DFT results

Compound, Symmetry, Theory, Pressure coefficient of the mean refractive index [10⁻³ per GPa], Largest stress-optical coefficient [per TPa], Highest AO figure of merit for longitudinal acoustic waves [10⁻¹⁵ s³/kg], Largest Brillouin scattering figure of merit n⁷p²/ρv [10⁻⁹ m² s/kg]
Ga2GeO5, P-1, r2SCAN+rVV10, -1.45, 4.03, 1.00, 6.5
spinel magnesium indium oxide, -, r2SCAN+rVV10, -2.25, 3.50, 1.10, 21.3
Rb2InTe2, P21/c, r2SCAN+rVV10, 44.43, 47.3, 100.00, 830.3
BiScO4, I41md, r2SCAN+rVV10, -8.66, 6.30, 9.58, 1083.6